NaLiSiF$_{6}$ (space group P312) by HSE06 → net magnetization 0.00 μB per atom
NaGaH$_{4}$ (sodium tetrahydridogallate) (space group Cmcm) by r2SCAN → compression modulus 16 GPa
Gd6PdGa3 (space group Amm2) by r2SCAN → cell volume per atom 25.7 Å³/atom
RbK₂Au₃As₂ (space group R-3m, No. 166), start: r²SCAN by GW (G0W0 from r2SCAN) → calculated VBM–CBM gap 1.67 eV
LiNiPO$_{4}$ (lithium nickel phosphate) (space group Pc), element: Li by r2SCAN+U → E$_{hull}$ after complete Li extraction 187 meV per atom
Sr$_{2}$NiSiO$_{5}$ (space group P4/mmm) by r2SCAN, at 300 K with vibrations → mean atomic volume at T = 300 K (r²SCAN, lattice vibrations included) 11.30 Å³/atom
Os2SbAsTe2 (space group P-1), start: r²SCAN by GW (G0W0 from r2SCAN) → calculated VBM–CBM gap 1.27 eV
O (oxygen) (space group Fmmm) by r2SCAN+D4 → largest local moment 0.55 μB, μ_0M_s 0.00 T, E(lowest non-FM order) − E(FM) -28 meV per magnetic atom